First-principles data

r²SCAN+rVV10 run on TiN(111) + 1 ML O (next-layer N sites) + 1/3 ML H (on O), reaction O-H* + MoCl5 → O-MoCl4* + HCl at a full inhibitor layer of trimethoxy(propyl)silane (bound by Si(nPr)(OMe)3 + H* → SiC5H13O2* + CH4O; 1.8 per nm²), 1.62 nm² cell (remark: not checked against measurements; from a constrained structure, not a true saddle) finished: transition-state energy (relative to the separated reactants) = -1.16 eV, shift of the transition-state energy by the inhibitor (inhibited less uninhibited surface, each at its best site) = 0.17 eV
r²SCAN+rVV10 run on amorphous SiO2 with 4.1 Si-CH3 per nm², Al atom (in C4H10Al; bonded to 2 C, and to O of the surface) of reacted AlEt3 (split into C4H10Al (on O) and C2H5 (on Si)), coverage 0.69 per nm² (remark: one small patch, and a learned potential made the glass; other products may be lower) finished: shortest bond length Al-C = 1.95 Å, longest bond length Al-C = 1.96 Å, bond length Al-O (to the surface) = 1.70 Å, height above the adsorbate-free surface's top heavy atom = 1.1 Å
DD-RSH-CAM run on Ge, point defect Pd_Ge (remark: a further charge may be stable; a charge may not be stable; this method missed its lab check) finished: lowest stable charge = -2 e
HSE06 on r²SCAN geometries run on amorphous In-Ga-Zn oxide (In:Ga:Zn = 1:4:1), O atom (bonded to 3 Ga; 3.13 Å from the defect) at an O vacancy (charge +2; the missing O was bonded to 3 Ga; nearest metals Ga at 2.0 Å, Ga at 2.1 Å, Ga at 2.2 Å, Ga at 2.9 Å and Ga at 3.5 Å) (remark: such values missed their lab check; a learned potential made the glass; includes a lasting rearrangement of the glass) finished: quadrupole coupling C_Q of ¹⁷O = 3.67 MHz
RPBE//r²SCAN+rVV10 run on H-terminated GaN(0001) apart from the reaction site, reaction SiH2(g) + NH2* → NH(SiH3)* (insertion in a surface bond) at a surface Ga atom, H on three top atoms in four, a neighbouring Ga bears H, 1.05 nm² cell (remark: not checked against measurements; a structure isn't fully relaxed; the surface rearranged as it relaxed) finished: adsorption energy before reaction (negative if bound) = -3.17 eV, reaction energy (from the separated reactants to the product) = -2.55 eV
ωB97M-V//PBE0-D3(BJ) run on gas-phase reaction ScCl3 + H2O → ScCl2(OH) + HCl (remark: not checked against measurements) finished: reaction enthalpy at 298 K = 22.7 kJ/mol, Gibbs energy of reaction at 298 K and 1 bar = 19 kJ/mol, Gibbs energy of reaction at 500 K and 1 bar = 16 kJ/mol, Gibbs energy of reaction at 700 K and 1 bar = 12 kJ/mol
DLPNO-CCSD(T)/CBS//B3LYP-D4 plus ωB97M-V/SMD solvation with no outer waters run on substitution step from [B(HO2)(OH)3]⁻ to [B(HO2)2(OH)2]⁻ in water (H2O2 consumed, H2O released), ligand, in any protonation state: peroxide (remark: not checked against measurements, and ωB97M-V/SMD's mean absolute error on binding constants is 8.1 log units) finished: log10 of the equilibrium constant at 25 °C = 1.2
DFT (r2SCAN) run on amorphous InGaZnO4, In atom (bonded to 5 O; to 6 O without the defect; 2.27 Å from the defect) at an O vacancy (charge 0; the missing O was bonded to 3 In and 1 Zn; nearest metals Zn at 1.6 Å, In at 2.0 Å, In at 2.3 Å, In at 2.5 Å and Zn at 3.0 Å) (remark: not checked against measurements; a learned potential made the glass; with the core hole its sign may differ) finished: initial-state In 1s binding-energy shift (relative to its element's mean in the defect-free film) = 0.39 eV, initial-state In 1s binding-energy shift (relative to the same atom without the defect) = 0.43 eV
scalar-relativistic r²SCAN run on isolated neutral Pd–In atom pair, lowest electronic state found finished: highest occupied orbital energy (1.4 Å apart) = -3.61 eV, highest occupied orbital energy (1.5 Å apart) = -3.73 eV, highest occupied orbital energy (1.6 Å apart) = -3.82 eV, highest occupied orbital energy (1.8 Å apart) = -3.96 eV, highest occupied orbital energy (2 Å apart) = -4.06 eV, highest occupied orbital energy (2.2 Å apart) = -4.12 eV
ωB97M-V//ωB97X-D3(BJ) run on gaseous La(OH)3, name: trihydroxolanthanum finished: change in the cation's energy on relaxing from the neutral's geometry = -1.17 eV, change in the anion's energy on relaxing from the neutral's geometry = -0.07 eV
r²SCAN+rVV10 run on wurtzite ZnO alloyed with Li and B at 25% and 25% of the cation sites, respectively, stress-free, one quasi-random Zn24Li12B12O48 cell finished: effective coordination number of Zn = 3.8, mean bond length of Zn = 1.957 Å, effective coordination number of Li = 3.7, mean bond length of Li = 1.947 Å, effective coordination number of B = 3.1, mean bond length of B = 1.413 Å
PBEsol on HSE06 geometries run on diamond cubic Si [Fd-3m], Sn on Si's site next to interstitial C, charge +1, spin 1/2, about Cs symmetry, nucleus: Si with 1 C at 1.82 Å and 3 Si at 2.34 to 2.40 Å, 1.82 Å from the atom with the most spin (remark: sensitive to the k-mesh; rough, as it's sensitive to the k-mesh; the isotropic part lacks core polarization) finished: isotropic ²⁹Si hyperfine coupling a = 7.14 MHz, axial ²⁹Si hyperfine coupling b (A∥ = a + 2b) = -1.95 MHz
DFT (PBEsol) run on Ru, nearest-neighbor v_Ru–Al_Ru pair, in the lowest form on its migration path (remark: a rival form or path lies close; this method missed its lab check) finished: lowest principal value of the elastic dipole (positive if it expands the crystal) = -8.3 eV, middle principal value of the elastic dipole (positive if it expands the crystal) = -8.1 eV, highest principal value of the elastic dipole (positive if it expands the crystal) = -4.0 eV
rev-vdW-DF2 run on elementary step CH3NC(CH3)NC* + * → CH2NC(CH3)NC* + H* on Rh(111) (remark: not checked against measurements) finished: reaction energy (each species adsorbed separately) = -0.20 eV
r²SCAN+rVV10 run on polar o-HfO2 co-doped on the cation sublattice with Sc (3.12%) and Nb (3.12%), stress-free, one quasi-random Hf30ScNbO64 cell, uniform polarization reversal through the tetragonal structure finished: volume per cation site (at the transition state) = 33.13 Å³, theoretical band gap (at the transition state) = 3.81 eV
DFT (PBEsol) run on rutile TiO2 with 1 Al for Ti and 1 Ta for Ti in 8 formula units, lowest arrangement found, (101) film clamped to the lattice of MoO2, space group P1, the ideal rutile cell's axes, single domain at 0 K and fixed strain (remark: the same calculation in r2SCAN+rVV10 missed its lab check; for one orientation of the dopants; undoped rutile TiO2 comes out much too soft) finished: mean static permittivity = 130, static permittivity normal to the film = 123, static permittivity along a = 132, static permittivity along b = 154, static permittivity along c = 102
r²SCAN ΔSCF on HSE06 geometries run on bilayer of a-HfO2 on top of a-In3GaZn2O8, O atom (bonded to 1 Ga at 1.85 Å and 2 Hf at 2.00 to 2.15 Å; 0.4 Å into the amorphous HfO2 from the interface) in a stack (remark: atoms' shifts narrowly missed their lab check; one small model of the interface; includes this model's interface dipole) finished: core-level O 1s binding-energy shift (relative to the mean line inside the amorphous In3GaZn2O8) = 0.53 eV
r²SCAN+rVV10 run on Pca2₁ ZrO2 with 3.12% Sr on cation sites, compensated by vacancies on 1.56% of O sites, (001) film at +1% biaxial strain, one quasi-random Zr31SrO63 cell, uniform polarization reversal through the tetragonal structure (remark: the tetragonal structure is distorted) finished: mean travel of the anions relative to the cations = 0.508 Å, effective charge of an anion over its travel = -1.93 e
scalar-relativistic LDA run on an isolated pair of neutral Cl and As atoms, lowest electronic state found, classical scattering by the repulsive part of the potential, by centre-of-mass energy (remark: not checked against measurements) finished: momentum-transfer cross section (at 100 eV) = 3.62 Å², momentum-transfer cross section (at 300 eV) = 2.11 Å², momentum-transfer cross section (at 1000 eV) = 1.05 Å², momentum-transfer cross section (at 3000 eV) = 0.505 Å²
DFT (r2SCAN) run on cubic Y2O3 [Ia-3], point defect Sb_Y, on the 8a site with 6 O neighbours at a mean 2.28 Å finished: distance from the Sb atom to its nearest neighbour, O (charge +2) = 2.03 Å, displacement of the Sb atom from the lattice site (charge +2) = 0.00 Å
ωB97X-D3(BJ) run on gaseous PdCl2(PMe3)⁺, doublet, cation of: dichloro(trimethylphosphine)palladium finished: highest Hirshfeld spin population on one Cl atom = 0.27, Hirshfeld spin population on the trimethylphosphine ligand = -0.03
transition-state theory on r²SCAN+rVV10 run on hydroxylated m-HfO2(-111), OH_t = 2.3 nm⁻² and OH_br = 2.3 nm⁻² (t = terminal, br = bridging), reaction O-H* + O-Hf(NEt2)3* → (O)2Hf(NEt2)2* + HNEt2 (later ligand exchange; following O-H* + Hf(NEt2)4 → O-Hf(NEt2)3* + HNEt2; the grafted Hf is bonded to two O of the surface), 1.31 nm² cell (remark: this method missed its lab check on barriers; a higher saddle may lie on the way; the products lie above the transition state) finished: log10 of the rate constant of crossing the barrier in s⁻¹ (100 °C) = 4.9, log10 of the rate constant of crossing the barrier in s⁻¹ (200 °C) = 6.6, log10 of the rate constant of crossing the barrier in s⁻¹ (300 °C) = 7.8, log10 of the rate constant of crossing the barrier in s⁻¹ (400 °C) = 8.6
harmonic transition-state theory on rev-vdW-DF2 run on the reaction CH3CH(CH3)NCHCHNC(CH)CH3* → CH3CH(CH3)NCCHNC(CH)CH3* + H* on Al/Co-terminated CoAl(110) (remark: this method missed its lab check on barriers; the program warned about an electronic state) finished: log10 of the forward rate constant in s⁻¹ (200 °C) = 5.8, log10 of the forward rate constant in s⁻¹ (300 °C) = 7.1, log10 of the forward rate constant in s⁻¹ (400 °C) = 8.0, log10 of the backward rate constant in s⁻¹ (300 °C, per site at unit coverages) = 1.8
r²SCAN+rVV10 run on Hf0.5Zr0.5O2 in the polar orthorhombic Pca2_1 structure with Gd replacing 12.5% and Si replacing 6.25% of the cations, charge-balanced by vacancies on 3.12% of the O sites, stress-free, one quasi-random Hf13Zr13Gd4Si2O62 cell (remark: a more distorted form of the stress-free polar phase is lower) finished: volume per cation site = 34.13 Å³, mean polar displacement of the anions from their fluorite sites = 0.236 Å
DD-r²SCAN run on MgO, nearest-neighbor v_O–N_O pair, in its lowest form at each charge (remark: not checked against measurements) finished: transition level above valence band (+1/0) = 4.18 eV, pressure coefficient of the transition level's height above the valence band (+1/0) = -11 meV/GPa, pressure coefficient of the transition level's depth below the conduction band (+1/0) = 75 meV/GPa
a collision-limit estimate on PBE0-D3(BJ) run on gas-phase reaction AgCl(py) → AgCl + pyridine, py: pyridine (remark: not checked against measurements) finished: log10 of an upper bound on the high-pressure rate constant in s⁻¹ (200 °C) = 3.2, log10 of an upper bound on the high-pressure rate constant in s⁻¹ (300 °C) = 5.7, log10 of an upper bound on the high-pressure rate constant in s⁻¹ (400 °C) = 7.5
transition-state theory on optB88-vdW//r²SCAN+rVV10 run on hydroxylated m-ZrO2(-111) with 4.5 bridging OH/nm², reaction O-H* + Hf(NMe2)4 → O-Hf(NMe2)3* + HNMe2 (Hf(NMe2)4 = tetrakis(dimethylamido)hafnium) at a full inhibitor layer of bis(dimethylamino)dimethylsilane (bound by SiMe2(NMe2)2 + H* → SiC4H12N* + C2H7N; 2.3 per nm²), less one molecule per cell,, 1.33 nm² cell, gas at 10 Pa (remark: not checked against measurements; with estimated vibrations) finished: log10 of the net rate per site in s⁻¹, ignoring competing reactions (150 °C) = 4.1, log10 of the net rate per site in s⁻¹, ignoring competing reactions (250 °C) = 4.1, log10 of the net rate per site in s⁻¹, ignoring competing reactions (350 °C) = 3.1
ωB97M-V//ωB97X-D3(BJ) run on gaseous iPrNH2, name: isopropylamine finished: change in the cation's energy on relaxing from the neutral's geometry = -0.70 eV
harmonic transition-state theory on optB88-vdW//rev-vdW-DF2 run on dissociation of adsorbed H2O into adsorbed OH and H on the Al/Ni-terminated NiAl(110) surface (remark: the same calculation in rev-vdW-DF2 missed its lab check on barriers) finished: log10 of the forward rate constant in s⁻¹ (200 °C) = 8.1, log10 of the forward rate constant in s⁻¹ (300 °C) = 8.8, log10 of the forward rate constant in s⁻¹ (400 °C) = 9.3, log10 of the backward rate constant in s⁻¹ (300 °C, per site at unit coverages) = 3.9, log10 of the reaction probability per collision from the gas (300 °C) = -1.9
rev-vdW-DF2 run on SiCl3N(CH3)2 adsorbed on the Si-terminated TiSi(210) surface (b < c < a) finished: zero-point energy change on adsorption = 0 eV, net Bader charge on the adsorbate = -0.10 e, work function change on adsorption (one adsorbate per 0.97 nm²) = -0.52 eV, highest harmonic wavenumber of the adsorbate = 3041 cm-1
HSE06 on r²SCAN geometries run on amorphous In-Ga-Zn-O (In:Ga:Zn = 4:2:3), O atom (bonded to 2 In and 2 Ga at 1.92 to 2.39 Å), defect-free, quenched sample 4 (remark: such values missed their lab check; a learned potential made the glass) finished: quadrupole coupling C_Q of ¹⁷O = 2.46 MHz
r²SCAN+rVV10 run on initially bare (110)-oriented InP after a surface uptake of 2.0 × 10¹⁴ HBr/cm², removal of one surface atom as InBr3(g), 1.47 nm² cell (remark: not checked against measurements; an upper bound) finished: removal energy (at the easiest site found, with any ligands taken from the surface) = 3.92 eV